Relaxed structures from a DFT study of Sb on B's site at the coherent twin boundary on (111) in BAs (F-43m); a rotation twin

They can include metastable forms, forms that only their symmetry keeps from distorting, and reference structures, such as a clean host or a free molecule. Many lattices were held, and may come from another functional. Learned potentials proposed many of the starting structures, and made any amorphous part.

A periodic cell with the fault and a point defect at one site (144 As, 143 B and 1 Sb atoms), relaxed in r2SCAN:
288
Lattice="10.1538 -5.8623 0 0 11.7246 0 0 0 33.2042" pbc="T T T"
As 1.065 3.295 1.785
As 3.41 -0.336 1.944
As 5.369 3.073 1.947
As 8.384 -2.925 2.049
As 10.109 0.06 2.049
As 0.008 0.001 2.051
As 6.772 -0.003 2.052
As 8.501 2.952 2.052
As 3.387 5.855 2.051
As 6.797 5.894 2.05
As 5.078 8.743 2.052
As 1.676 8.75 2.051
B 8.451 -0.972 2.75
Sb 3.199 2.05 2.695
B 5.119 4.938 2.746
B 8.47 4.894 2.746
B 3.379 7.802 2.747
B 1.668 10.681 2.746
B 10.045 -3.918 2.752
B 5.126 -1.049 2.754
B 6.85 1.946 2.755
B 10.141 1.979 2.754
B 1.647 4.983 2.753
B 6.741 7.809 2.754
As 5.09 -0.997 4.835
As 8.464 -0.981 4.824
As 0.008 1.949 4.826
As 6.79 1.95 4.835
As 1.698 4.878 4.826
As 5.09 4.879 4.829
As 8.474 4.883 4.824
As 0.008 7.814 4.828
As 3.39 7.803 4.824
As 6.774 7.807 4.828
As 1.704 10.736 4.829
As 3.422 1.931 5.201
B 8.47 -4.891 5.523
B 6.781 -1.967 5.526
B 8.476 0.97 5.526
B 0.005 3.903 5.518
B 6.783 3.904 5.523
B 1.7 6.832 5.523
B 5.084 6.832 5.524
B 0.008 9.765 5.524
B 3.394 9.757 5.523
B 1.669 0.947 5.587
B 5.144 0.936 5.592
B 3.397 3.941 5.586
As 6.782 -1.965 7.6
As 5.12 0.949 7.647
As 1.676 0.954 7.641
As 8.474 0.968 7.6
As 0.007 3.902 7.593
As 3.394 3.93 7.641
As 6.78 3.902 7.597
As 1.7 6.836 7.597
As 5.083 6.834 7.599
As 8.467 6.83 7.597
As 0.006 9.764 7.599
As 3.394 9.76 7.597
B 5.088 -2.938 8.289
B 8.471 -2.942 8.288
B 3.396 -0.015 8.299
B 6.803 -0.023 8.322
B 1.696 2.927 8.296
B 5.093 2.925 8.299
B 8.47 2.922 8.289
B 10.143 5.845 8.315
B 0.012 5.856 8.288
B 3.392 5.877 8.315
B 6.775 5.856 8.289
B 1.699 8.788 8.289
As 5.085 -2.937 10.383
As 8.47 -2.94 10.382
As 3.393 -0.01 10.39
As 6.788 -0.013 10.401
As 1.697 2.926 10.388
As 5.088 2.925 10.39
As 8.469 2.923 10.383
As 0.01 5.856 10.382
As 3.391 5.866 10.397
As 6.775 5.856 10.383
As 10.152 5.851 10.397
As 1.698 8.788 10.383
B 6.779 -1.966 11.084
B 1.697 0.969 11.079
B 5.088 0.968 11.081
B 8.474 0.971 11.084
B 0.005 3.903 11.079
B 3.392 3.904 11.079
B 6.778 3.903 11.079
B 1.697 6.837 11.083
B 5.086 6.836 11.083
B 8.464 6.833 11.083
B 0.005 9.761 11.083
B 3.392 9.762 11.079
As 6.775 -1.962 13.148
As 1.698 0.972 13.145
As 5.083 0.972 13.147
As 8.47 0.973 13.149
As 0.005 3.904 13.145
As 3.39 3.904 13.145
As 6.776 3.904 13.145
As 1.696 6.836 13.148
As 5.084 6.836 13.148
As 8.465 6.835 13.148
As 0.005 9.763 13.148
As 3.39 9.764 13.145
B 5.082 -0.983 13.833
B 8.467 -0.982 13.834
B 0.005 1.949 13.832
B 3.39 1.949 13.833
B 6.775 1.95 13.833
B 1.697 4.881 13.832
B 5.082 4.881 13.833
B 8.467 4.88 13.834
B 0.005 7.812 13.839
B 3.39 7.811 13.834
B 6.774 7.811 13.838
B 1.697 10.742 13.833
As 5.081 -0.981 15.902
As 8.466 -0.981 15.902
As 0.004 1.95 15.901
As 3.388 1.95 15.901
As 6.773 1.951 15.902
As 1.696 4.882 15.902
As 5.081 4.882 15.902
As 8.466 4.881 15.902
As 0.004 7.813 15.905
As 3.389 7.813 15.903
As 6.773 7.812 15.905
As 1.696 10.744 15.901
B 8.465 -2.935 16.591
B 3.388 -0.004 16.589
B 6.773 -0.004 16.59
B 1.696 2.928 16.589
B 5.08 2.928 16.589
B 8.465 2.928 16.591
B 0.003 5.858 16.591
B 3.388 5.859 16.59
B 6.773 5.858 16.591
B 1.696 8.79 16.591
B 5.08 8.79 16.591
B 0.004 11.721 16.59
As 5.079 -2.934 18.659
As 8.464 -2.934 18.659
As 0.002 -0.003 18.659
As 3.387 -0.003 18.658
As 6.771 -0.002 18.659
As 1.695 2.928 18.658
As 5.079 2.929 18.658
As 8.464 2.929 18.659
As 0.002 5.859 18.659
As 3.387 5.86 18.659
As 6.771 5.86 18.659
As 1.695 8.791 18.659
B 6.771 -1.956 19.347
B 1.694 0.975 19.347
B 5.079 0.975 19.347
B 8.463 0.975 19.347
B 0.002 3.906 19.347
B 3.386 3.906 19.347
B 6.771 3.906 19.347
B 1.694 6.837 19.347
B 5.079 6.837 19.347
B 8.463 6.837 19.347
B 0.002 9.768 19.347
B 3.386 9.768 19.347
As 8.462 -4.887 21.416
As 6.77 -1.955 21.416
As 1.693 0.976 21.416
As 5.077 0.976 21.415
As 8.462 0.976 21.416
As 0.001 3.907 21.415
As 3.385 3.907 21.416
As 6.77 3.907 21.415
As 1.693 6.838 21.416
As 5.078 6.838 21.416
As 0.001 9.769 21.416
As 3.385 9.769 21.415
B 1.693 -0.979 22.103
B 5.076 -0.979 22.102
B 8.462 -0.978 22.104
B 0 1.953 22.103
B 3.385 1.953 22.104
B 6.769 1.954 22.102
B 1.692 4.884 22.103
B 5.078 4.884 22.103
B 8.461 4.884 22.103
B 0 7.815 22.103
B 3.385 7.815 22.103
B 6.769 7.815 22.103
As 6.768 -3.909 24.171
As 1.692 -0.978 24.17
As 5.074 -0.977 24.169
As 8.46 -0.977 24.171
As -0.001 1.954 24.171
As 3.383 1.954 24.171
As 6.768 1.955 24.169
As 1.691 4.885 24.171
As 5.077 4.885 24.17
As 8.461 4.885 24.171
As -0.001 7.816 24.171
As 3.384 7.816 24.171
B 5.076 -2.931 24.861
B 8.46 -2.932 24.86
B 0 0 24.858
B 3.382 0 24.861
B 6.764 0.002 24.855
B 10.153 0 24.86
B 1.691 2.931 24.862
B 5.075 2.931 24.861
B 8.46 2.931 24.861
B 3.384 5.861 24.857
B 6.768 5.862 24.861
B 1.691 8.793 24.861
As -0.001 0.001 26.946
As 6.759 0.005 26.941
As 3.383 5.861 26.945
As 8.457 -2.929 26.951
As 3.38 0.001 26.952
As 10.149 0.001 26.951
As 1.69 2.932 26.953
As 5.073 2.933 26.952
As 8.459 2.932 26.952
As 6.768 5.864 26.952
As 1.69 8.793 26.952
As 5.074 8.794 26.952
B 6.766 -3.907 27.648
B 10.151 -3.91 27.644
B 5.072 -0.975 27.643
B 8.446 -0.969 27.63
B 3.382 1.955 27.65
B 6.764 1.956 27.643
B 10.151 1.955 27.647
B 1.691 4.887 27.643
B 5.074 4.887 27.644
B 8.464 4.889 27.64
B 3.382 7.811 27.639
B 1.689 10.748 27.644
As 6.765 -3.906 29.717
As 10.146 -3.903 29.708
As 5.07 -0.977 29.71
As 8.438 -0.965 29.687
As 3.38 1.956 29.72
As 6.765 1.959 29.71
As 10.15 1.955 29.716
As 1.683 4.887 29.708
As 5.074 4.888 29.711
As 8.467 4.892 29.703
As 3.38 7.806 29.702
As 1.688 10.747 29.711
B 10.119 -1.935 30.35
B 8.46 -4.882 30.404
B 6.759 -1.949 30.4
B 1.687 0.977 30.406
B 5.074 0.978 30.406
B 8.452 0.982 30.4
B 3.381 3.912 30.405
B 6.779 3.919 30.38
B 10.152 3.91 30.406
B 1.688 6.838 30.404
B 5.073 6.838 30.405
B 3.379 9.754 30.379
As 10.106 -1.928 32.406
As 6.794 3.927 32.442
As 3.38 9.737 32.441
As 8.458 -4.879 32.478
As 6.756 -1.956 32.474
As 1.689 0.976 32.479
As 5.081 0.974 32.481
As 8.456 0.988 32.474
As 3.383 3.91 32.479
As 1.684 6.837 32.477
As 5.074 6.834 32.481
As 0.002 9.773 32.481
B 3.387 -0.046 33.117
B 1.642 2.96 33.068
B 5.115 2.951 33.118
B 10.151 -5.86 33.176
B 8.442 -2.927 33.164
B 6.771 -0.002 33.176
B 10.14 0.013 33.164
B 8.465 2.938 33.172
B 3.38 5.862 33.177
B 6.772 5.868 33.172
B 1.687 8.786 33.172
B 5.072 8.784 33.172

A periodic cell with the fault and a point defect at one site (144 As, 143 B and 1 Sb atoms), relaxed in r2SCAN:
288
Lattice="10.1538 -5.8623 0 0 11.7246 0 0 0 33.2042" pbc="T T T"
As 5.708 3.296 1.779
As 3.361 -0.324 1.944
As 1.399 3.073 1.944
As 6.762 0.002 2.049
As 10.125 0.033 2.048
As 8.538 2.938 2.047
As 3.382 5.855 2.049
As 6.813 5.926 2.047
As 10.151 5.861 2.049
As 5.091 8.752 2.048
As 8.421 -2.909 2.051
As 1.691 8.747 2.051
B 5.1 -1.041 2.744
B 8.453 -0.966 2.746
B 6.877 1.944 2.75
Sb 3.571 2.062 2.7
B 1.648 4.938 2.744
B 8.471 4.891 2.747
B 3.39 7.804 2.746
B 6.778 -3.88 2.751
B 10.072 -3.916 2.752
B 5.122 4.984 2.75
B 0.028 7.81 2.751
B 1.645 10.681 2.752
As 10.129 -3.912 4.833
As 5.063 -0.988 4.827
As 8.446 -0.979 4.822
As 6.758 1.95 4.824
As 10.146 1.946 4.826
As 1.676 4.878 4.827
As 5.067 4.878 4.824
As 8.456 4.882 4.822
As 3.376 7.804 4.822
As 6.758 7.814 4.826
As 1.676 10.729 4.833
As 3.341 1.929 5.204
B 6.758 -1.959 5.522
B 10.137 -1.958 5.521
B 8.449 0.972 5.521
B 6.761 3.904 5.516
B 10.139 3.896 5.524
B 1.682 6.833 5.522
B 5.066 6.831 5.52
B 8.443 6.833 5.524
B 3.372 9.758 5.521
B 1.62 0.936 5.593
B 5.097 0.947 5.586
B 3.369 3.941 5.586
As 6.759 -1.961 7.597
As 10.139 -1.96 7.595
As 1.644 0.95 7.647
As 5.089 0.955 7.64
As 8.452 0.969 7.595
As 3.371 3.93 7.64
As 6.759 3.902 7.591
As 10.137 3.898 7.599
As 1.682 6.834 7.597
As 5.065 6.836 7.595
As 8.444 6.83 7.599
As 3.372 9.761 7.595
B 8.449 -2.94 8.287
B 3.37 -0.014 8.298
B 6.777 -0.017 8.314
B 10.144 -0.006 8.287
B 1.673 2.926 8.298
B 5.07 2.927 8.294
B 8.448 2.921 8.286
B 10.115 5.84 8.322
B 3.373 5.878 8.314
B 6.754 5.856 8.286
B 1.678 8.787 8.287
B 5.067 8.788 8.286
As 8.451 -2.938 10.381
As 3.373 -0.01 10.388
As 6.768 -0.011 10.395
As 10.145 -0.005 10.381
As 1.678 2.926 10.388
As 5.069 2.927 10.386
As 8.45 2.923 10.381
As 10.131 5.85 10.4
As 3.374 5.867 10.395
As 6.756 5.857 10.381
As 1.68 8.788 10.381
As 5.068 8.789 10.381
B 6.761 -1.963 11.081
B 10.141 -1.959 11.078
B 1.678 0.969 11.08
B 5.069 0.97 11.077
B 8.455 0.972 11.081
B 3.374 3.905 11.077
B 6.76 3.903 11.077
B 10.141 3.897 11.083
B 1.68 6.837 11.081
B 5.069 6.837 11.081
B 8.445 6.834 11.083
B 3.374 9.762 11.078
As 6.762 -1.961 13.146
As 10.145 -1.958 13.143
As 1.683 0.972 13.145
As 5.069 0.972 13.143
As 8.456 0.973 13.146
As 3.377 3.904 13.143
As 6.762 3.904 13.143
As 10.145 3.901 13.147
As 1.683 6.836 13.146
As 5.071 6.836 13.146
As 8.451 6.836 13.147
As 3.377 9.764 13.143
B 10.145 -3.912 13.831
B 5.069 -0.982 13.831
B 8.454 -0.981 13.832
B 3.377 1.95 13.831
B 6.762 1.95 13.831
B 10.146 1.949 13.837
B 1.684 4.881 13.831
B 5.07 4.881 13.831
B 8.454 4.881 13.832
B 3.377 7.812 13.832
B 6.761 7.812 13.837
B 1.685 10.742 13.831
As 10.148 -3.911 15.9
As 5.071 -0.98 15.9
As 8.456 -0.98 15.901
As 3.379 1.951 15.9
As 6.764 1.951 15.9
As 10.148 1.95 15.903
As 1.687 4.882 15.9
As 5.072 4.882 15.9
As 8.456 4.882 15.901
As 3.379 7.813 15.901
As 6.763 7.813 15.903
As 1.687 10.744 15.9
B 8.456 -2.934 16.589
B 3.379 -0.003 16.588
B 6.764 -0.003 16.588
B 10.149 -0.004 16.589
B 1.687 2.928 16.588
B 5.072 2.928 16.588
B 8.456 2.928 16.589
B 3.379 5.859 16.588
B 6.764 5.859 16.589
B 10.149 5.859 16.588
B 1.687 8.79 16.589
B 5.071 8.79 16.589
As 8.458 -2.934 18.657
As 3.381 -0.002 18.657
As 6.766 -0.002 18.657
As 10.151 -0.003 18.657
As 1.689 2.929 18.657
As 5.073 2.929 18.657
As 8.458 2.929 18.658
As 3.381 5.86 18.657
As 6.766 5.86 18.658
As 10.15 5.86 18.657
As 1.689 8.791 18.657
As 5.074 8.791 18.657
B 6.766 -1.956 19.345
B 10.151 -1.956 19.345
B 1.689 0.975 19.345
B 5.074 0.975 19.345
B 8.458 0.975 19.345
B 3.381 3.906 19.345
B 6.766 3.906 19.345
B 10.151 3.906 19.345
B 1.689 6.837 19.345
B 5.074 6.837 19.345
B 8.458 6.837 19.345
B 3.382 9.768 19.345
As 6.768 -1.955 21.414
As 10.153 -1.955 21.413
As 1.691 0.976 21.413
As 5.075 0.976 21.414
As 8.46 0.976 21.414
As 3.383 3.907 21.414
As 6.768 3.907 21.414
As 10.153 3.907 21.414
As 1.691 6.838 21.414
As 5.076 6.838 21.414
As 8.46 6.838 21.414
As 3.384 9.769 21.413
B 5.075 -0.979 22.101
B 8.461 -0.979 22.101
B -0.001 1.954 22.1
B 3.383 1.953 22.102
B 6.768 1.953 22.102
B 1.691 4.884 22.101
B 5.076 4.884 22.102
B 8.46 4.884 22.101
B -0.001 7.815 22.101
B 3.384 7.815 22.101
B 6.768 7.815 22.101
B 1.692 10.746 22.1
As 6.771 -3.908 24.169
As 1.695 -0.977 24.167
As 5.078 -0.978 24.168
As 8.463 -0.977 24.169
As 0.002 1.956 24.167
As 3.386 1.954 24.17
As 6.77 1.954 24.169
As 1.693 4.885 24.168
As 5.078 4.885 24.169
As 8.464 4.885 24.169
As 0.001 7.816 24.169
As 3.386 7.816 24.169
B 5.079 -2.932 24.859
B 8.463 -2.932 24.859
B 0.005 0.002 24.852
B 3.387 0 24.859
B 6.77 0 24.855
B 1.694 2.932 24.859
B 5.078 2.931 24.86
B 8.463 2.931 24.858
B 0.001 5.863 24.859
B 3.385 5.862 24.855
B 6.771 5.863 24.858
B 1.693 8.794 24.859
As 5.08 -2.931 26.95
As 8.465 -2.929 26.95
As 0.01 0.005 26.938
As 6.77 0.001 26.943
As 8.467 2.934 26.949
As 0.002 5.864 26.95
As 3.387 5.862 26.943
As 6.775 5.865 26.949
As 1.696 8.794 26.95
As 3.39 0.002 26.95
As 1.697 2.934 26.95
As 5.08 2.932 26.951
B 6.773 -3.906 27.645
B 1.698 -0.974 27.641
B 5.081 -0.976 27.642
B 8.46 -0.973 27.637
B 0.006 1.957 27.641
B 3.388 1.956 27.648
B 6.773 1.953 27.641
B 1.696 4.888 27.642
B 5.079 4.888 27.641
B 8.478 4.894 27.628
B 0.004 7.818 27.645
B 3.388 7.812 27.638
As 6.774 -3.906 29.714
As 1.7 -0.976 29.707
As 5.082 -0.977 29.708
As 8.456 -0.969 29.701
As 0.005 1.96 29.707
As 3.39 1.957 29.718
As 6.778 1.96 29.705
As 1.695 4.89 29.708
As 5.087 4.889 29.706
As 8.486 4.899 29.685
As 0.005 7.819 29.714
As 3.389 7.807 29.701
B 6.806 3.929 30.347
B 8.472 -4.879 30.398
B 6.772 -1.951 30.404
B 10.145 -1.942 30.377
B 1.697 0.979 30.404
B 5.084 0.977 30.402
B 8.464 0.981 30.402
B 3.389 3.914 30.402
B 1.697 6.84 30.403
B 5.082 6.839 30.402
B 0.011 9.776 30.397
B 3.391 9.756 30.377
As 10.129 -1.934 32.439
As 6.818 3.936 32.403
As 3.389 9.739 32.439
As 8.468 -4.874 32.472
As 6.767 -1.95 32.479
As 1.688 0.975 32.479
As 5.081 0.977 32.476
As 8.465 0.984 32.475
As 3.387 3.911 32.476
As 1.695 6.835 32.479
As 5.085 6.839 32.475
As 0.013 9.77 32.472
B 3.383 -0.043 33.116
B 1.654 2.952 33.116
B 5.127 2.96 33.065
B 8.458 -2.923 33.17
B 6.773 0.004 33.174
B 10.152 0.007 33.17
B 8.482 2.936 33.162
B 3.39 5.863 33.174
B 6.784 5.877 33.162
B 10.152 5.861 33.174
B 1.698 8.786 33.17
B 5.082 8.788 33.17

A periodic cell with the fault and a point defect at one site (144 As, 143 B and 1 Sb atoms), relaxed in r2SCAN:
288
Lattice="10.1538 -5.8623 0 0 11.7246 0 0 0 33.2042" pbc="T T T"
Sb 0.001 0.002 0.197
As 5.075 -2.929 2.062
As 8.461 -2.929 2.062
As 3.388 0.002 2.062
As 6.77 0.001 2.067
As 1.695 2.933 2.062
As 5.081 2.934 2.062
As 8.463 2.93 2.062
As 0.001 5.86 2.062
As 3.386 5.863 2.067
As 6.769 5.864 2.062
As 1.694 8.792 2.062
B 6.769 -3.906 2.757
B 1.761 -1.015 2.846
B 5.079 -0.976 2.758
B 8.462 -0.975 2.758
As 0.001 0.001 2.83
B 0.001 2.033 2.846
B 3.387 1.956 2.757
B 6.77 1.954 2.758
B 8.396 4.847 2.846
B 1.694 4.886 2.758
B 5.078 4.887 2.758
B 0.001 7.816 2.757
B 3.386 7.816 2.758
As 6.769 -3.907 4.837
As 5.082 -0.981 4.84
As 8.464 -0.972 4.84
As 3.387 1.955 4.837
As 6.765 1.954 4.84
As 1.691 4.891 4.84
As 5.074 4.881 4.84
As 0.001 7.815 4.837
As 3.391 7.815 4.84
As 1.74 -1.004 4.909
As 0.001 2.008 4.909
As 8.416 4.859 4.909
B 8.453 -4.879 5.545
B 6.774 -1.953 5.524
B 1.703 0.983 5.545
B 5.077 0.973 5.524
B 8.459 0.98 5.524
B 3.382 3.909 5.524
B 1.697 6.842 5.524
B 5.079 6.836 5.524
B 0.001 9.76 5.545
B 3.423 -1.976 5.576
B 6.733 3.887 5.576
B 0.001 3.952 5.576
As 8.456 -4.882 7.61
As 3.404 -1.966 7.626
As 6.772 -1.955 7.599
As 1.699 0.98 7.61
As 5.076 0.975 7.599
As 8.461 0.978 7.599
As 0.001 3.93 7.626
As 3.383 3.907 7.599
As 6.751 3.896 7.626
As 1.694 6.841 7.599
As 5.079 6.837 7.599
As 0.001 9.763 7.61
B 5.089 -2.938 8.306
B 8.463 -2.926 8.297
B 0.001 -0.001 8.289
B 3.39 -0.005 8.297
B 6.77 -0.001 8.289
B 1.692 2.937 8.297
B 5.066 2.924 8.306
B 8.457 2.928 8.297
B 0.001 5.875 8.306
B 3.386 5.862 8.289
B 6.765 5.858 8.297
B 1.699 8.791 8.297
As 5.084 -2.936 10.391
As 8.462 -2.93 10.386
As 0.001 -0.001 10.381
As 3.387 -0.002 10.386
As 6.77 -0.001 10.382
As 1.693 2.933 10.386
As 5.071 2.926 10.391
As 8.46 2.929 10.386
As 0.001 5.869 10.391
As 3.385 5.861 10.382
As 6.767 5.86 10.386
As 1.695 8.791 10.386
B 8.462 -4.886 11.076
B 3.388 -1.957 11.078
B 6.771 -1.954 11.081
B 1.693 0.976 11.076
B 5.077 0.974 11.081
B 8.46 0.977 11.081
B 0 3.911 11.078
B 3.383 3.908 11.081
B 6.767 3.905 11.078
B 1.695 6.839 11.081
B 5.077 6.836 11.081
B 0 9.769 11.076
As 3.386 -1.956 13.142
As 6.77 -1.954 13.144
As 1.692 0.976 13.14
As 5.078 0.975 13.144
As 8.46 0.976 13.144
As 0 3.908 13.142
As 3.384 3.908 13.144
As 6.768 3.906 13.142
As 1.694 6.838 13.144
As 5.077 6.837 13.144
As 8.462 6.838 13.14
As 0 9.769 13.141
B 5.077 -0.979 13.831
B 8.462 -0.978 13.831
B 0 1.953 13.828
B 3.384 1.953 13.829
B 6.769 1.953 13.831
B 1.692 4.884 13.831
B 5.077 4.883 13.831
B 8.461 4.884 13.828
B 0 7.815 13.829
B 3.385 7.815 13.831
B 6.769 7.815 13.829
B 1.693 10.746 13.828
As 5.077 -0.978 15.897
As 8.461 -0.978 15.897
As 0 1.953 15.896
As 3.384 1.953 15.896
As 6.769 1.953 15.897
As 1.692 4.884 15.897
As 5.077 4.884 15.897
As 8.461 4.884 15.896
As 0 7.815 15.896
As 3.384 7.815 15.897
As 6.769 7.815 15.896
As 1.692 10.746 15.896
B 8.461 -2.933 16.584
B 3.384 -0.001 16.584
B 6.769 -0.001 16.584
B 1.692 2.93 16.584
B 5.076 2.93 16.584
B 8.461 2.93 16.584
B 0 5.861 16.584
B 3.384 5.861 16.584
B 6.769 5.861 16.584
B 1.692 8.792 16.584
B 5.077 8.792 16.584
B 0 11.723 16.583
As 5.076 -2.932 18.651
As 8.461 -2.932 18.651
As -0.001 -0.001 18.651
As 3.384 0 18.651
As 6.769 0 18.651
As 1.692 2.93 18.651
As 5.076 2.931 18.651
As 8.461 2.931 18.651
As -0.001 5.862 18.651
As 3.384 5.862 18.651
As 6.769 5.862 18.651
As 1.691 8.793 18.651
B 8.461 -4.886 19.339
B 3.384 -1.955 19.339
B 6.768 -1.955 19.338
B 1.691 0.976 19.339
B 5.076 0.977 19.338
B 8.461 0.976 19.338
B -0.001 3.907 19.339
B 3.384 3.907 19.338
B 6.769 3.908 19.339
B 1.691 6.839 19.338
B 5.076 6.839 19.338
B -0.001 9.77 19.339
As 8.461 -4.885 21.407
As 3.384 -1.954 21.406
As 6.768 -1.954 21.405
As 1.692 0.977 21.407
As 5.077 0.978 21.405
As 8.461 0.977 21.405
As -0.001 3.908 21.406
As 3.385 3.908 21.405
As 6.769 3.909 21.406
As 1.691 6.839 21.405
As 5.076 6.84 21.405
As -0.001 9.771 21.407
B 6.768 -3.908 22.093
B 1.691 -0.977 22.094
B 5.076 -0.976 22.092
B 8.46 -0.978 22.092
B -0.001 1.954 22.094
B 3.385 1.955 22.093
B 6.77 1.953 22.092
B 1.693 4.885 22.092
B 5.076 4.887 22.092
B 8.461 4.886 22.094
B -0.001 7.816 22.093
B 3.383 7.816 22.092
As 6.767 -3.906 24.16
As 1.692 -0.976 24.161
As 5.077 -0.974 24.157
As 8.46 -0.977 24.157
As 0 1.955 24.161
As 3.387 1.957 24.159
As 6.771 1.954 24.157
As 1.694 4.885 24.157
As 5.077 4.889 24.157
As 8.462 4.887 24.161
As 0 7.815 24.16
As 3.382 7.817 24.157
B 5.07 -2.926 24.842
B 8.46 -2.93 24.848
B 3.385 0.002 24.848
B 1.693 2.933 24.848
B 5.083 2.936 24.842
B 8.461 2.931 24.848
B 0 5.856 24.842
B 6.768 5.864 24.848
B 1.692 8.794 24.848
B 0 0.001 24.853
B 6.769 0.001 24.851
B 3.384 5.863 24.851
As 5.065 -2.922 26.927
As 8.457 -2.928 26.937
As 0 0.002 26.945
As 3.388 0.005 26.937
As 6.77 0.002 26.944
As 1.697 2.934 26.937
As 5.09 2.94 26.927
As 8.463 2.929 26.937
As 0 5.85 26.927
As 3.385 5.864 26.944
As 6.766 5.868 26.937
As 1.692 8.791 26.937
B 6.75 -3.895 27.608
B 1.696 -0.977 27.633
B 5.075 -0.973 27.637
B 8.461 -0.978 27.637
B 0.001 1.959 27.633
B 3.405 1.967 27.608
B 6.773 1.957 27.637
B 1.694 4.884 27.637
B 5.08 4.89 27.637
B 8.459 4.886 27.633
B 0.001 7.796 27.608
B 3.382 7.819 27.637
As 6.74 -3.888 29.663
As 1.7 -0.979 29.699
As 5.076 -0.97 29.708
As 8.459 -0.979 29.708
As 0.001 1.964 29.699
As 3.416 1.974 29.663
As 6.775 1.956 29.708
As 1.696 4.883 29.708
As 5.08 4.892 29.708
As 8.456 4.884 29.7
As 0.001 7.783 29.663
As 3.38 7.818 29.708
B 8.426 -4.862 30.326
B 1.73 1.001 30.325
B 0.001 9.731 30.326
B 3.388 -1.953 30.405
B 6.763 -1.946 30.401
B 5.087 0.982 30.401
B 8.461 0.97 30.402
B 0.001 3.913 30.405
B 3.393 3.916 30.401
B 6.768 3.909 30.405
B 1.695 6.833 30.401
B 5.069 6.845 30.402
As 8.177 -4.718 32.338
As 1.978 1.143 32.338
As 0.002 9.443 32.338
As 3.383 -1.95 32.484
As 6.739 -1.92 32.485
As 8.45 0.935 32.486
As 5.122 0.99 32.485
As 0.001 3.907 32.484
As 3.417 3.942 32.485
As 6.774 3.912 32.484
As 1.705 6.797 32.485
As 5.034 6.852 32.486
B 5.07 -2.925 33.188
B 8.423 -2.87 33.179
B 3.457 0.006 33.179
B 6.77 0.002 33.19
B 5.087 2.938 33.187
B 8.431 2.869 33.179
B 1.733 2.992 33.179
B 0.001 5.855 33.188
B 3.385 5.864 33.19
B 6.7 5.869 33.179
B 1.726 8.731 33.179
